DFT results

LDA (VWN) gives CuInSn (space group P63mc) (lattice fixed to that of AuInSn) an electronic DOS in a window of about ±0.2 eV centered on the Fermi energy of 0.498 states/eV per atom.
PBEsol gives MoCuAl (space group Imma) a formation energy per atom of -0.2 eV atom⁻¹.
PET-OMAD-S (machine-learned potential) predicts that ordered Sr0.5Ca1.5Zn (space group P4/mmm) has a formation energy per atom of -0.1 eV atom⁻¹.
AM05 predicts that antiperovskite Sr3SnO (space group Pm-3m) (-1.6% uniaxial strain along [001]) has a lowest Γ-point phonon frequency excluding acoustic modes (imaginary reported as negative) of 82.27 1/cm.